Q: What does DFT (r2SCAN) give for Ta3TiC3Si (space group Cm)?
A: The density of states within about 0.2 eV of the Fermi level is 0.297 states/eV per atom, the shear modulus (Hill average) is 97.60 GPa, the Young's modulus (Hill average) is 237.6 GPa, the Poisson's ratio (Hill average) is 0.217, the longitudinal speed of sound in a polycrystal is 5.206 km/s and the transverse speed of sound in a polycrystal is 3.129 km/s.